Sc<sub>2</sub>Te<sub>3</sub> [P2<sub>1</sub>/m], (010) surface, 8.1 Å film | HSE06 | E<sub>surf</sub> 0.53 J m⁻²